Simulation summary

According to HSE06 at r²SCAN's lattice, the boron–indium complex (B_Ga–In_Ga) in wurtzite gallium nitride (space group P63mc, hexagonal) (charge +1, C1 symmetry, local vibrational mode: the 2nd highest of 9) has a harmonic vibrational frequency of 939 cm⁻¹. At the r²SCAN+rVV10 level, the band of the Hf-O stretch of O bonded to Hf and Mo (mixed with the skeletal bend at Mo bonded to Cl, N and four O; the lower in wavenumber of 2 such; one mode per cell) at the reacting site after the step N-H* + MoO2Cl2 → N-MoO2Cl* + HCl on aminated monoclinic HfO2(001), with 3.8 bridging NH2 and 3.8 bridging OH per nm² (1.1 nm² cell) (remark: such values missed their lab check in r2SCAN+rVV10; the product may have lower forms; less sure, as it couples to atoms that were held) shows a harmonic frequency of 399 cm⁻¹ and an ω_harm (D in place of H) of 394 cm⁻¹. According to DFT (PBEsol), the band of the C-H stretch of CH3 bonded to C (the lower in wavenumber of 2 such; one mode per cell) at the reacting site after the step ZnEt2 → ZnEt* + Et* on bare Mo(110) (1.1 nm² cell) (remark: such values missed their lab check in r2SCAN+rVV10; the product may have lower forms) has a harmonic frequency of 2139 cm⁻¹. At the rev-vdW-DF2 level, the band of the symmetric Si-O stretch of O bonded to C and Si (mixed with the symmetric Si-O stretch of O bonded to two Si; one mode per cell) at the reacting site after the step O-H* + SiPh(OMe)3 → O-SiPh(OMe)2* + MeOH on amorphous SiO2 with 4.1 OH/nm² (cell area 1.5 nm²) (remark: such values missed their lab check in r2SCAN+rVV10; one small patch, and a learned potential made the glass; the product may have lower forms) shows a harmonic frequency of 755 cm⁻¹. At the rev-vdW-DF2 level, the band of the bend of OH bonded to Ga (the lower in wavenumber of 2 such; one mode per cell) at the reacting site after the step O-H* + O-AlMe2* → (O)2AlMe* + CH4 (earlier: AlMe3 monomer binds at O-H and loses Me as CH4) on amorphous InGaZnO4 with 6.9 OH/nm² (cell area 1.2 nm²) (remark: such values missed their lab check in r2SCAN+rVV10; one small patch, and a learned potential made the glass; the product may have lower forms) shows a harmonic frequency of 819 cm⁻¹. At the rev-vdW-DF2 level, the band of the antisymmetric Si-C stretch of C bonded to four Si (the higher in wavenumber of 2 such; one mode per cell) at the reacting site after the step Si2H6(g) → Si2H5* + H* (at the two atoms of one dimer (bare Si and bare C)) on clean Si(001)-2×1 (2.4 nm² cell) (remark: the product may have lower forms; less sure, as it couples to atoms that were held) shows a harmonic frequency of 614 cm⁻¹. At the DFT (PBEsol) level, the band of the rock of NH2 bonded to Si (one mode per cell) at the reacting site before the step N-HfCl3* + N2H4 → N-HfCl2(NHNH2)* + HCl (earlier: HfCl4 binds at N-H and loses Cl as HCl) on β-Si3N4(0001) with 6.0 NH2 and 6.0 NH per nm² (1.5 nm² cell) (remark: such values missed their lab check in r2SCAN+rVV10; less sure, as it couples to atoms that were held) shows a harmonic frequency of 797 cm⁻¹. According to r²SCAN+rVV10, the band of the C-C stretch of CH3 bonded to C (mixed with the N-C stretch of CH2 bonded to C and N; the 3rd highest in wavenumber of 3 such; one mode per cell) at the reacting site after the step Hf(NEtMe)4 → Hf(NEtMe)3* + NEtMe* on bare Ge(100), with buckled dimers (p(2×2)) (1.3 nm² cell) (remark: the product may have lower forms) has a harmonic frequency of 882 cm⁻¹ and an ω_harm (D in place of H) of 731 cm⁻¹. According to HSE06 hybrid DFT, O on Se's site next to P on Se's site in 2H-WSe2 (space group P63/mmc) (2H polytype, at the measured lattice, charge -1, C3v symmetry, local vibrational mode: the 3rd highest of 5) has a harmonic vibrational frequency of 412 cm⁻¹. At the r²SCAN+rVV10 level, the band of the symmetric C-H stretch of CH3 bonded to three Rh (one mode per cell) at the reacting site after the step InMe3 → InMe2* + Me* on bare Rh(111) surface (cell area 1.0 nm²) (remark: such values missed their lab check in r2SCAN+rVV10; the product may have lower forms) shows a harmonic frequency of 2757 cm⁻¹, an anharmonic wavenumber estimated from a Morse potential of 2609 cm⁻¹ and an ω_harm (D in place of H) of 1976 cm⁻¹. At the HSE06 at r²SCAN's lattice level, the nitrogen–vacancy complex (N_O–V_Y) in bixbyite yttrium oxide (charge -3, C1 symmetry, local vibrational mode: the only one found about its light atoms) (remark: its lab check passed, but had no case like this; may lie within the host's longitudinal optical band) shows a harmonic vibrational frequency of 629 cm⁻¹. According to rev-vdW-DF2, the band of the Si-H stretch of SiH bonded to three C (the higher in wavenumber of 2 such; 2 modes per cell) beside the reacting site before the step SiH4(g) → SiH3* + H* (at two bonded surface atoms (bare Si and bare C)) on otherwise hydrogen-terminated 4H-SiC(11-20) surface (cell area 1.1 nm²) has an intensity-weighted band center in the harmonic approximation of 2130 cm⁻¹. According to DFT (PBEsol), the band of the Al-O stretch of OH bonded to two Al (mixed with the bend of OH bonded to two Al; 2 modes per cell) at the reacting site before the step O-H* + O-Hf(OH)3* → (O)2Hf(OH)2* + H2O (earlier: HfCl4 binds at O-H and loses Cl as HCl, then H2O replaces the grafted group's Cl with OH, releasing HCl (three times)) on (0001)-oriented α-Al2O3 with a hydroxylated surface (15.3 bridging OH sites/nm²) (cell area 1.4 nm²) (remark: such values missed their lab check in r2SCAN+rVV10; less sure, as it couples to atoms that were held) has an intensity-weighted band center in the harmonic approximation of 703 cm⁻¹. According to HSE06 at r²SCAN's lattice, the chlorine–hydrogen complex (Cl_O–H_i) in monoclinic zirconia (space group P21/c, monoclinic) (charge -1, at a 3-fold site of O, C1 symmetry, local vibrational mode: the 2nd highest of 3) has a harmonic vibrational frequency (72-site supercell, single k-point) of 1158 cm⁻¹. According to RPBE at r²SCAN's lattice, the zirconium–nitrogen complex (Zr_Al–N_i) in wurtzite aluminum nitride (charge -2, Cs symmetry, local vibrational mode: the highest of 3) has a harmonic vibrational frequency (72-site supercell, single k-point) of 1050 cm⁻¹. At the r²SCAN+rVV10 level, the band of the bend of CH bonded to two C and Ru (mixed with the C-C stretch of CH bonded to two C and Ru; the 3rd highest in wavenumber of 6 such; 3 modes per cell) at the reacting site after the step RuCp2 → C10H9Ru* + H* (RuCp2 dissociates at a C-H bond of a ring) on bare Ru(0001) (1.0 nm² cell) (remark: such values missed their lab check in r2SCAN+rVV10; the product may have lower forms) shows an intensity-weighted band center in the harmonic approximation of 1064 cm⁻¹. According to RPBE at r²SCAN's lattice, the beryllium–phosphorus complex (Be_In–P_In) in zinc-blende indium phosphide (space group F-43m, cubic) (charge -1, Cs symmetry, local vibrational mode: the highest of 13 found about its light atoms) (remark: further local modes may be missing; the cell may be too small) has a harmonic vibrational frequency (64-site supercell, single k-point) of 497 cm⁻¹. According to RPBE at r²SCAN's lattice, interstitial N in zinc-blende GaAs (space group F-43m) (charge -1, Cs symmetry, local vibrational mode: the 2nd highest of 3) has a harmonic vibrational frequency (64-site supercell, single k-point) of 599 cm⁻¹.